Formula  Symmetry  System  Method  Remark  Result
amorphous In-Ga-Zn oxide (In:Ga:Zn = 3:1:2)  -  H atom (of a hydroxyl; nearest O at 0.973 and 2.02 Å; its O has Ga at 1.83 Å (which has 4 O), In at 2.19 Å (6 O)) at interstitial H (charge -1; as a hydroxyl; nearest metals Ga at 2.3 Å, In at 2.6 Å, In at 2.8 Å, In at 2.8 Å and Ga at 3.0 Å)  LAK on r2SCAN geometries  such values missed their lab check, which had only other elements; a learned potential made the glass; it may ionize in a larger cell; metals trap two of the electrons, and in HSE06 such forms are almost never as stable as charge +1  ²H C_Q 0.263 MHz; asymmetry η$_{Q}$ of the quadrupole coupling tensor 0.06
non-crystalline Al$_{2}$O$_{3}$ layer over a non-crystalline SiO$_{2}$ underlayer  -  O atom (bonded to 1 Si at 1.63 Å and 2 Al at 1.84 to 2.15 Å; 2.7 Å from the defect's centre; 0.3 Å into the amorphous SiO2 from the interface) at an O vacancy with added 2 H (charge 0; 1.3 Å into the amorphous Al2O3 from the interface) in a stack  PBEsol ΔSCF on HSE06 geometries  atoms' shifts narrowly missed their lab check; one small model of the interface  XPS binding-energy shift of O 1s from the same atom's defect-free value -0.29 eV; ΔE$_{B}$^initial(O 1s) vs. the same atom without the defect -0.17 eV; O 1s ΔBE, final-state part (with defect minus without, same atom) -0.12 eV
H interstitial at SiO$_{2}$/polar GaN interfaces  -  1.2 Å into the GaN from interface 1, the Ga face, (0001), of GaN against SiO2, bonded to 1 N at charge +1, bonded to 1 Ga at charge -1, Fermi level at the VBM of GaN, against H2 molecules  hybrid DFT (HSE06)  one site in one model; its depth differs with its charge; not checked against measurements  E$_{form}$(q = -1) 2.50 eV
polar o-HfO$_{2}$ co-doped on the cation sublattice with Ca (6.25%) and Ta (12.5%)  -  zero external stress, one special quasi-random Hf$_{26}$Ta$_{4}$Ca$_{2}$O$_{64}$ cell, domain-wall-free switching with interchange of the spacer and polar layers  HSE06 on r2SCAN+rVV10 geometries  -  calculated electronic band gap (at the transition state) 5.49 eV
Be at the Σ9 (114)[1-10] symmetric tilt grain boundary in bcc Mo  -  one solute atom per 0.84 nm²  DFT-PBEsol  only its sign in r2SCAN was checked against measurements  solute-induced change in the work of separation per solute atom in the Rice-Wang model, lowest-energy site on either fracture surface (negative = embrittling) -0.28 eV
Hf$_{0.5}$Zr$_{0.5}$O$_{2}$:Se in the polar Pca21 orthorhombic phase, 6.25% anion-site substitution  -  no applied stress, random alloy modelled by one Hf$_{16}$Zr$_{16}$O$_{60}$Se$_{4}$ SQS, single-domain, axis convention: 1 the longest axis, 3 parallel to P on the fluorite-referenced branch  r2SCAN+rVV10  not checked against measurements  stiffness coefficient C11 335 GPa; stiffness coefficient C22 305 GPa; stiffness coefficient C33 312 GPa; stiffness coefficient C23 129 GPa; stiffness coefficient C13 103 GPa; stiffness coefficient C12 163 GPa
a 2-atom Pt cluster on bare InP(110)  -  lowest form found, including any reaction with the surface  HSE06+D3(BJ)//r2SCAN+rVV10  the same calculation in r2SCAN+rVV10 missed its lab check; an atom lies within the surface; may include a change of the surface itself; it reacts with the surface, and a lower structure may well be missing  energy per atom to break the cluster up completely into isolated adatoms on the surface 0.18 eV
alpha-GaN  -  Mg atom occupying a Ga lattice site (Mg$_\text{Ga}$), charge -1, C3v symmetry, local vibrational mode: the highest of 2, 2-fold degenerate, in a phonon gap  DFT (r2SCAN)  -  highest single-atom kinetic energy fraction of the mode among 3 N neighbors at 2.03 Å from the defect Mg atom 0.02; fraction of the mode's kinetic energy on an N atom 2.03 Å from the defect's Mg (2nd largest fraction among 3 such atoms) 0.02; fractional contribution to the mode's kinetic energy from the 3rd largest contributor of 3 nitrogen atoms 2.03 Å from the defect's magnesium 0.02
gas-phase insertion Ti(CH3)2Cp2 + SiCl2 → Ti(SiCl2CH3)(CH3)Cp2  -  -  ωB97M-V//ωB97X-D3(BJ)  -  Eckart tunneling correction factor for the highest transition state at 100 °C 1; Eckart tunneling correction factor for the highest transition state at 200 °C 1; Eckart tunneling correction factor for the highest transition state at 300 °C 1; Eckart tunneling correction factor for the highest transition state at 400 °C 1
H at the Σ13 (510)[001] symmetric tilt grain boundary in bcc W  -  one solute atom per 0.77 nm²  DFT (r2SCAN)  only its sign was checked against measurements  solute-induced change in the work of separation per solute atom in the Rice-Wang model, lowest-energy site on either fracture surface (negative = embrittling) -0.63 eV; Δ(2γ_int), solute at its most stable site on either fracture surface -0.13 J/m²
Si2CN4  Aea2  Rh on Si's site  G0W0@r2SCAN + r2SCAN relaxation energies  less sure for a partly filled d or f shell; a charge may not be stable; the carriers may be the host's own; the host's gap may be too narrow; a doubtful quasiparticle; not converged with the cell's size; not checked against measurements  charge-state transition level (+2/+1) referenced to the VBM 0.25 eV
Co  Fm$\bar{3}$m  kink on the close-packed B-type step (triangular microfacet) on the (111) surface, using the kinked (9 11 5) surface without reconstruction, kink separation 6.1 Å, terraces of width 7.1 Å  RPBE on rescaled PBEsol geometries  the same calculation in r2SCAN+rVV10 missed its lab check  E$_{kink}$ 206 meV; average thermal kink spacing estimated at 25 °C for non-interacting kinks 370 nm; average thermal kink spacing estimated at 200 °C for non-interacting kinks 19 nm; average thermal kink spacing estimated at 400 °C for non-interacting kinks 4.5 nm
polar orthorhombic (Pca21) ZrO$_{2}$ with La on 12.5% of the cation sites and compensating vacancies on 3.12% of the O sites  -  ε = +2% (biaxial), (001) film, Zr$_{28}$La$_{4}$O$_{62}$ SQS supercell, uniform P reversal along the tetragonal-mediated path  r2SCAN+rVV10  not checked against measurements; the polar phase is strongly distorted; the tetragonal structure is distorted; the reversed state isn't stable  energy barrier to attain the tetragonal phase 5.7 meV per formula unit
one bromine atom incorporated on the titanium sublattice of TiSi at 5.1 Å below the Si/Ti-terminated (210) face  -  b < c < a setting  RPBE on rescaled rev-vdW-DF2 geometries  the same calculation in rev-vdW-DF2 missed its lab check on pure metals  incorporation energy of Br in place of Ti (Br supplied by gaseous HBr minus ½ H$_{2}$, displaced atom going to crystalline Ti) 6.25 eV
acetylacetone (enol) adsorbed on fluorinated hexagonal La2O3(0001), with 15.0 F per nm²  -  coverage 0.83 per nm², intact  r2SCAN+rVV10  one of several forms of this termination; the surface is metastable, as it has a lower form  shortest O-La bond length between adsorbate and surface 2.57 Å; largest change in O-H bond length on adsorption -0.031 Å; largest change in C-O bond length on adsorption 0.015 Å
non-crystalline In-Zn oxide of metal composition In:Zn = 2:1  -  In atom (neighbours O at 2.02, 2.04, 2.29, 2.30 and 2.31 Å; nearest metal Zn at 3.11 Å; 5.12 Å from the defect) at an O vacancy with one H 2.7 Å away (charge 0; as H on metal; the missing O was bonded to 3 In; the metals nearest to the vacant site are In at 1.7 Å, Zn at 2.4 Å, In at 2.5 Å, Zn at 2.5 Å and Zn at 3.2 Å)  DFT (r2SCAN)  a learned potential made the glass; the structure isn't a minimum in HSE06; it may ionize in a larger cell; this form is never the stable one in HSE06  integrated s spin density within the atom's PAW sphere 0.001 electrons; p contribution to the atom's net spin in its projector augmented-wave (PAW) sphere 0.000 electrons; n$_{d}$↑ − n$_{d}$↓ in the atom's PAW sphere 0.000 electrons
Si-I  -  defect pair of a F interstitial defect and substitutional Pt (F$_\text{i}$–Pt$_\text{Si}$), total magnetic moment 1 μB for q = 0 and 0 μB for q = -1, metastable configuration at q = -1  HISS  such values missed their lab check  energy released on relaxing charge state 0 from the equilibrium geometry of charge state -1 to its own 0.16 eV; Huang–Rhys factor in charge state 0, starting from the geometry of charge state -1 8.5; 1D effective phonon energy ħΩ, charge 0, 0/-1 CCD 18 meV; energy released on relaxing charge state -1 from the equilibrium geometry of charge state 0 to its own 0.14 eV; Huang–Rhys factor in charge state -1, starting from the geometry of charge state 0 8.0; 1D effective phonon energy ħΩ, charge -1, 0/-1 CCD 17 meV
V_N+H defect near the interface of a pseudomorphic Al$_{0.25}$Ga$_{0.75}$N film on GaN(0001)  -  1.6 Å into the Al0.25Ga0.75N from interface 2, the N face, (000-1), of GaN against Al0.25Ga0.75N  hybrid DFT (HSE06)  one site in one model; the passivant doesn't stay bonded at the defect; not checked against measurements  energy required to remove the H atom to a free neutral atom at fixed defect charge +2 3.41 eV; binding energy with respect to free atomic hydrogen (positive if favorable) for a Fermi level at the GaN valence band edge 2.92 eV; hydrogen binding energy referenced to the isolated atom (Fermi energy at the center of the GaN bandgap, positive if favorable) 2.20 eV
TiC (titanium carbide)  Fm$\bar{3}$m  Ar interstitial defect (Ar$_\text{i}$), competing low-energy geometry, Ar_C plus the kicked-out C in an off-lattice position, Ar coordination: 6 Ti + 13 C, d(Ar–nearest ideal C site) = 0.06 Å  RPBE on rescaled r2SCAN geometries  not checked against measurements; the lowest interstitial has a host atom off its site, which may take a high barrier to reach  energy above the r2SCAN ground-state configuration (Ar coordinated by 6 Ti and 4 C, host C displaced from its lattice position, ZPE not included) 0.17 eV
the reaction HCOOH* → HCOO* + H* on Rh(211) precovered with 9.4 CO per nm²  -  1.07 nm² cell  harmonic transition-state theory on RPBE//rev-vdW-DF2  -  log10 of the site-normalized backward rate constant in s⁻¹ at unit coverages, 300 °C 8.2; log10(reaction probability per collision from the gas) at 300 °C, site blocking by the layer ignored -19.2
Si2N2O  Cmc21  Ni on Si's site, charge -2, spin 1, about C1 symmetry, nucleus: Si with 1 O at 1.65 Å and 3 N at 1.65 to 1.75 Å, 3.04 Å from the atom with the most spin  hybrid DFT (HSE06)  the isotropic part lacks core polarization  isotropic hyperfine constant a(²⁹Si) 2.00 MHz; axial component b of the ²⁹Si hyperfine tensor (A∥ = a + 2b) 0.42 MHz
diamond-cubic Ge  -  Bi-vacancy complex (v$_\text{Ge}$–Bi$_\text{Ge}$), at the measured lattice, charge 0, spin 1/2, about Cs symmetry, nucleus: Ge with 4 Ge at 2.44 to 2.46 Å, 4.18 Å from the atom with the most spin, mean of 2 alike  DD-PBE0 on HSE06 geometries  probably depends on the cell's size; sensitive to the k-mesh; rough, as it's sensitive to the k-mesh; the isotropic part lacks core polarization  a$_{iso}$(⁷³Ge) -3.26 MHz; anisotropic ⁷³Ge hyperfine coupling constant b (A∥ = a + 2b) -1.03 MHz
amorphous InGaZnO_x (In/Ga/Zn molar ratio 1/4/1)  -  Ga atom (bonded to 4 O; 3.48 Å from the defect) at interstitial H (charge +1; as a hydroxyl; nearest metals Ga at 2.4 Å, Zn at 2.5 Å, Ga at 3.1 Å, Ga at 3.2 Å and Ga at 3.3 Å)  DFT (r2SCAN)  such values missed their lab check; a learned potential made the glass; includes a lasting rearrangement of the glass  ⁷¹Ga C_Q 22.3 MHz; asymmetry η$_{Q}$ of the quadrupole coupling tensor 0.59
monoclinic Ga$_{2}$O$_{3}$  -  defect pair of a Cl atom occupying an O lattice site and a Ca atom occupying a Ga lattice site (Cl$_\text{O}$–Ca$_\text{Ga}$), charge +2, spin 1, on the Ga site with 4 O at a mean 1.84 Å and the O site with 3 Ga at a mean 1.91 Å, about C1 symmetry, nucleus: Ca with 6 O at 2.11 to 2.58 Å and 1 Cl at 2.60 Å, part of the defect, 2.18 Å from the atom with the most spin  hybrid DFT (HSE06)  -  ⁴³Ca quadrupolar coupling constant C$_{Q}$ -3.70 MHz; asymmetry of the EFG tensor 0.59; Voronoi spin population of the atom 0.010 electrons; PAW-sphere s spin population of the atom 0.002 electrons; l = 1 component of the spin population in the atom's PAW sphere 0.004 electrons; atomic d spin population ρ$_{d}$ (PAW sphere) 0.005 electrons
InAlP2  P-4m2  Br on P's site  hybrid DFT (HSE06)  -  d$_{NN}$(Br–Al) at q = +2 2.69 Å; off-center displacement of Br (charge state +2) 0.02 Å; d$_{NN}$(Br–Al) at q = 0 2.46 Å; off-center displacement of Br (charge state 0) 0.95 Å
Zn-Hf co-doped h-BN-like AlN (8.33% Zn, 8.33% Hf of cation sites), constrained to be planar  -  Al$_{40}$Zn$_{4}$Hf$_{4}$N$_{48}$ SQS supercell, one configuration, coherent with wurtzite (0001) at +2% biaxial strain  DFT (LDA)  not checked against measurements  energy relative to the wz film 198.8 meV per formula unit
amorphous In-Ga-Zn oxide (In:Ga:Zn = 1:2:1)  -  In atom (bonded to 6 O; to 5 O without the defect; 3.78 Å from the defect) at interstitial H (charge -1; as H on metal; nearest metals Zn at 1.6 Å, Ga at 1.8 Å, Ga at 2.6 Å, Ga at 3.2 Å and In at 3.2 Å)  DFT (r2SCAN)  such values missed their lab check, which had only other elements; a learned potential made the glass; usually not the lowest form at this charge; includes a lasting rearrangement of the glass; the sign means little, as η is near 1  ¹¹⁵In C_Q -248 MHz; asymmetry η$_{Q}$ of the quadrupole coupling tensor 0.99
wurtzite-structure BeO  -  stress-free, uniform polarization reversal through the layered hexagonal structure  DFT-PBEsol  -  ferroelectric polarization P$_{s}$ along c, half of the total reversal 2P_s 123.8 μC/cm2
non-crystalline Ga-Zn oxide of metal composition Ga:Zn = 1:2  -  O atom (bonded to 1 Ga and 2 Zn; 3.51 Å from the defect) at an O vacancy holding one H (charge -1; as H on metal; the missing O was bonded to 1 Ga and 2 Zn; nearest metals Zn at 1.4 Å, Ga at 1.6 Å, Zn at 2.3 Å, Zn at 3.2 Å and Zn at 3.3 Å)  DFT (r2SCAN)  such values missed their lab check; a learned potential made the glass; metals trap two of the electrons, and in HSE06 such forms are almost never as stable as charge +1  ¹⁷O quadrupolar coupling constant C_Q 3.53 MHz; asymmetry η$_{Q}$ of the quadrupole coupling tensor 0.88
amorphous In2O3  -  O atom (bonded to 3 In; 3.30 Å from the defect) at an O vacancy holding two H (charge +2; as one H on metal and a hydroxyl; the missing O was bonded to 3 In; nearest metals In at 2.2 Å, In at 2.3 Å, In at 2.4 Å, In at 3.2 Å and In at 3.2 Å)  HSE06 on r2SCAN geometries  such values missed their lab check; a learned potential made the glass  ¹⁷O quadrupolar coupling constant C_Q 4.09 MHz
cyclo-CH$_{2}$CH$_{2}$CH$_{2}$CHCH_ads at the Hf/N-terminated HfN(100) surface  -  -  rev-vdW-DF2  -  minimum adsorbate–surface C–Hf distance 2.31 Å; longest intra-adsorbate C-C bond length 1.60 Å
inward diffusion of B at the Si/Ti-terminated C54-TiSi2(131) surface  -  axes a < b < c, 1.4 B atoms/nm², from its most stable site up to 2.15 Å deep to that 2.15 to 4.3 Å deep  rev-vdW-DF2  not checked against measurements; the saddle leads to a state with a displaced host atom  overall activation energy (no ZPE) 1.20 eV; shift in activation energy due to zero-point vibrations -0.02 eV; frequency factor at 300 °C 7.2e+12 s⁻¹